Within LDA, the (010) orthorhombic O3Y2 surface (Pbcn, No. 60) (8.7 Å film) is found to have a calculated bandgap energy of 2.66 eV. When bulk O3Y2 (Ia-3) is measured, the band gap is 5.8 eV.
Within PBEsol, the (100) rutile-type F2Pd surface (P42/mnm, No. 136) (4.8 Å film) is found to have an average DOS within approximately ±0.2 eV of the Fermi level of 0.903 states/eV per atom.
the (110) B2 MoW surface (17.8 Å film) was studied in r²SCAN, where its electron work function equals 4.63 eV.
Within PBEsol, the (11-20) wurtzite CdS surface (4.1 Å film) is found to have a mean nearest-neighbour distance of 2.449 Å, a vertical distance between the film's topmost and bottommost nuclei of 2.420 Å and a minimum nearest-neighbour distance of 2.449 Å.
Within PBE, monoclinic Ba2BiO6Ta is found to have a minimum nearest-neighbour distance of 2.008 Å.
Within PBE+D3(BJ), an atomically thin sheet of alpha-Bi2Se3 (1 layer) is found to have an energy of cleavage of 0.41 J/m².
In substituting for W (In_W) in orthorhombic IrO4W (Cmmm, No. 65) (1 in 4) was studied in PBE, where its average DOS within approximately ±0.4 eV of the Fermi level equals 0.368 states/eV per atom.
Within PBE, the (001) pyrite-type O2Sn surface (10.2 Å film) is found to have an ionization potential (IP) of 7.55 eV. Experimentally, O2Sn (P42/mnm) has an ionisation energy of 8.6 eV.
Within PBE, Pb substituting for In (Pb_In) in hexagonal InSc3 (25% Pb) (remark: doubtful) is found to have an average DOS within approximately ±0.4 eV of the Fermi level of 1.438 states/eV per atom.
A neutral Ru-site vacancy (V_Ru) in tetragonal AlNbRu2 (P4/mmm, No. 123) (32-atom cell, from the pure elements) was studied in PET-OMat-S (machine-learned potential), where its defect formation enthalpy ΔHf equals 2.35 eV.
Within LDA, an atomically thin sheet of 3R-MoSe2 (5 layers) is found to have an energy of cleavage of 0.21 J/m².
A neutral Sn interstitial (Sn_i) in trigonal C2GeSi2Sn (P3m1, No. 156) (24-atom cell) was studied in PBEsol (remark: doubtful), where its average DOS within approximately ±0.4 eV of the Fermi level equals 0.171 states/eV per atom.